First-principles data

Q: What does r2SCAN give for tetragonal AuHPd in P4/mmm?
A: The mean atomic volume is 11.7 Å^3/atom.

Q: What does r2SCAN+rVV10 give for the (0001) surface plane of rhombohedral Bi2K2Li2Sr in R-3m?
A: The ionization energy is 1.65 eV.

Q: What does r2SCAN+rVV10 give for rhombohedral CuFe2HO4 in R-3m?
A: The net spin moment is 0.00 Bohr magnetons per atom.

Q: What does r2SCAN, quasi-harmonic to first order give for cubic AgCu4Sn in F-43m?
A: The mean linear thermal expansion coefficient at 300 K from r2SCAN is 19.7 ppm/°C, the average Grüneisen parameter at 300 K (r2SCAN) is 2.52 and the r2SCAN thermal pressure coefficient at 300 K is 7.13 MPa/K.

Task: estimate the r2SCAN result for ZrGeO4 in I41/amd.
Answer: E_f -2.78 eV per atom

Task: estimate the r2SCAN+rVV10 result for the (1 0 2) surface plane of tetragonal Ga2Te3Zn2 in I41/amd.
Answer: specific surface energy 0.61 J/m²

Q: What does HSEsol give for cubic Bi4Cu3La3 in I-43d?
A: The E_f is -0.85 eV per atom.

Task: estimate the strained cells' stresses (r2SCAN+rVV10) result for tetragonal Ag2GaInTe4 in I-4 (temperature: 900, bands: hse06, carriers: electrons, doping: 19).
Answer: AMSET input longitudinal modulus 67 GPa

Task: estimate the Boltzmann equation in r2SCAN, with Si's mass set to 58.7 result for hexagonal BaSiO3 (barium metasilicate) in P63/mmc (temperature: 300, mass of: Si, mass: 58.7).
Answer: coherence fraction κC/(κP + κC) at 300 K from r2SCAN BTE calculations with one element's mass modified 1.38 %, 4-phonon to total scattering rate ratio τ_4ph⁻¹/τ_tot⁻¹ for heat-carrying modes with one element's mass rescaled (phonon BTE, r2SCAN, 300 K) 12.9 %, phonon mean free path at 50% cumulative lattice thermal conductivity at 300 K (BTE, r2SCAN, one element's mass changed) 25.0 nm, r2SCAN phonon thermal conductivity in the a direction at 300 K from Boltzmann transport theory with one element's mass artificially altered 3.70 W/(m·K), phonon thermal conductivity along the b axis at T = 300 K from r²SCAN Boltzmann transport calculations with the mass of one atomic species modified 3.70 W/(m·K) and c-axis lattice thermal conductivity at 300 K from the Boltzmann transport equation in r2SCAN with the atomic mass of one element altered 36.30 W/(m·K)

Q: What does r2SCAN+U give for orthorhombic KO6TeV in Ima2?
A: The density is 3.99 g/cm^3.

Task: estimate the r2SCAN+rVV10 result for the (0 1 0) surface plane of monoclinic Cl2OSb in Cm.
Answer: ionization energy 6.79 eV

Q: What does r2SCAN give for orthorhombic KGaO2 (potassium metagallate) in Pna21?
A: The piezoelectric d coefficient for hydrostatic loading is 4.0 pC/N, the lowest eigenvalue of the piezoelectric strain tensor d_3jk (field along polar axis 3) is -9.3 pC/N, the largest shear piezoelectric strain constant is 19.2 pC/N and the maximum thickness-shear electromechanical coupling coefficient k² is 6.9 %.

Q: What does r2SCAN give for KCu2Au3 in P6/mmm?
A: The density is 10.97 g/cm^3, the energy above the convex hull of competing phases is 45 meV per atom, the crystal binding energy relative to isolated atoms is 3.30 eV per atom and the density of states at the Fermi level is 0.27 per eV per atom.

Q: What does r2SCAN+rVV10 give for triclinic SiTe4V2 in P-1?
A: The incompressibility is 36 GPa.

Task: estimate the r2SCAN result for SrLa2Mn3Sn3 in P4/nmm.
Answer: maximum local magnetic moment 4.19 Bohr magnetons, Js 0.00 T, abs((N_↑ − N_↓)/(N_↑ + N_↓)) at EF 0.00 % and energy advantage of parallel spin alignment over the best alternative arrangement -123 meV per magnetic atom

Q: What does r2SCAN give for the (010) surface of Zn3P4S in Pna21?
A: The specific surface energy is 0.40 J/m².

Q: What does r2SCAN, with independent particles give for orthorhombic Ag3ClRu4SeTe8 in Pmn21 (gap: HSE06, wavelength: 414, period: 114, width: 34, height: 170)?
A: The n (film, λ = 414 nm) is 3.77 and the k (film, λ = 414 nm) is 2.33.

Task: estimate the r2SCAN+D4, for the best-conducting or the mean polarisation result for 1T-titanium diselenide (remark: above a zero of ε1 at 0.35 eV that is too damped to count).
Answer: lowest plasmon energy for the electric field along the most conductive direction or averaged over directions 6.97 eV

Q: What does r2SCAN give for MgCd2ZnAs4 in P21?
A: The shear modulus of elasticity is 30 GPa and the E is 76 GPa.

Task: estimate the r2SCAN+U result for the (0001) surface of Mg4VO5 in P63/mmc.
Answer: specific surface energy 2.40 J/m²

Q: What does Boltzmann equation in PET-MAD, on a structure that the potential relaxed and DFT didn't give for monoclinic AgMgNa3O6Te in C2 (temperature: 300)?
A: The direction-averaged lattice thermal conductivity at 300 K from the phonon BTE with a machine-learning interatomic potential is 2.32 W/(m·K), the lattice thermal conductivity (LTC) along the highest-LTC direction, MLFF-based BTE, 300 K is 2.82 W/(m·K), the smallest eigenvalue of κ_lat (ML potential, phonon BTE, T = 300 K) is 1.86 W/(m·K), the MLIP-based Boltzmann-transport lattice thermal conductivity anisotropy (highest/lowest direction) at 300 K is 1.51, the κL,avg (300 K, isotopically pure, BTE, MLIP) is 2.33 W/(m·K) and the average phonon linewidth as a percentage of frequency at 300 K from a BTE calculation with a machine learning potential (MLP) is 2.97 %.

Q: What does r2SCAN+U give for NaYCu2O4 in I4/mmm?
A: The E_f is -1.89 eV per atom.

Task: estimate the r2SCAN+rVV10 result for tetragonal Be3PdTe4 in P42/mmc.
Answer: incompressibility 65 GPa

Q: What does r2SCAN give for monoclinic As6K2Si3Sn in C2/c?
A: The mean atomic volume is 26.8 Å^3/atom.

Task: estimate the r2SCAN result for tetragonal AlAs4CuGeSi in I-4.
Answer: theoretical minimum direct band gap 1.04 eV

Q: What does r2SCAN give for Na12MgZn12In4Ge16 in I-43m?
A: The intermediate principal plasma energy normalized to the largest is 1, the solar absorptance of a flat surface is 43 %, the visible light transmission (VLT) at 10 nm film thickness is 27 %, the plasmonic quality factor −ε1/ε2 at 633 nm is 0.19, the 633 nm reflectivity is 58 % and the reflectivity difference ΔR between polarisations at λ = 633 nm is 0 points.

Q: What does r2SCAN give for tetragonal ordered PtHg0.25Zn0.75 in P4/mmm?
A: The phonon-limited resistivity at 300 K along the most conductive direction (r2SCAN) is 3.23 μΩ cm, the resistivity anisotropy ρ_max/ρ_min (r2SCAN) is 1.50, the phonon-limited electrical resistivity at 77 K from the Ziman formula is 0.84 μΩ cm, the phonon-limited temperature coefficient of resistivity α (r2SCAN, 300 K) is 0.346 % per K, the Drude mean free time of electrons at 300 K from the r2SCAN functional is 23.3 fs and the r2SCAN plasma frequency is 7.12 eV.

Q: What does r2SCAN+rVV10 give for GeSiAsP in R3m?
A: The density is 3.84 g/cm^3 and the crystal binding energy relative to isolated atoms is 3.92 eV per atom.

Task: estimate the r2SCAN+rVV10 result for Ir4TeSe5 in P21212.
Answer: incompressibility 157 GPa

Task: estimate the r2SCAN result for HfWC2 in P63/mmc.
Answer: E_f -0.62 eV per atom

Task: estimate the r2SCAN result for tetragonal Cu2Se4TiZn in P-42m.
Answer: mean atomic volume 21.9 Å^3/atom

Task: estimate the HSE06 result for Ba2Ca2Zn3As3F5 in R-3m.
Answer: theoretical minimum direct band gap 1.23 eV